Q: What does HSE06 on r²SCAN+rVV10 geometries give for a free-standing (100) film of 6 cation layers cut from non-polar orthorhombic (Pbcn) HfO2 (indexed on a 4.9 × 5.7 × 5.2 Å cell, with 1 × (O replaced by 2 F) on each face per 30 Å² cell) (remark: not checked against measurements; the k-mesh can miss a band edge)?
A: The depth of the bulk conduction band minimum below the mean vacuum level of the two faces is 3.17 eV.

Task: estimate the one-shot HSE06 on r²SCAN+rVV10 orbitals and geometries result for a free-standing (-111) film of 5 cation layers cut from monoclinic (P21/c) Hf0.5Zr0.5O2 (Hf and Zr in alternate planes, with 4 H2O taken up on each face per 44 Å² cell) (remark: not checked against measurements; some molecules are loosely bound and turn easily; sensitive to the arrangement of H; the k-mesh can miss a band edge).
Answer: electron affinity χ referenced to the bulk CBM on the side with the higher vacuum level 0.86 eV and electron affinity from the bulk CBM at the surface with the lower vacuum level 0.83 eV

Q: What does one-shot HSE06 on r²SCAN+rVV10 orbitals and geometries give for an unsupported (110) nanosheet comprising 4 cationic layers of orthorhombic Pbcn-ZrO₂ (Miller indices referred to a 5.0 × 5.6 × 5.2 Å cell, 2 H₂O adsorbed per 39 Å² surface cell on each side) (remark: not checked against measurements; the Pbcn crystal isn't quite a minimum; it may have no barrier to the lower form; sensitive to the arrangement of H; only metastable; the k-mesh can miss a band edge)?
A: The depth of the bulk conduction band minimum below the mean vacuum level of the two faces is 1.35 eV.

Q: What does r²SCAN+rVV10 give for a free-standing rutile (P42/mnm) TiO₂(001) slab with 3 cation layers (clean slab with symmetry constraints) (remark: not checked against measurements; keeps its phase only while its symmetry is held; the k-mesh can miss a band edge)?
A: The depth of the bulk conduction band minimum below the mean vacuum level of the two faces is 3.61 eV.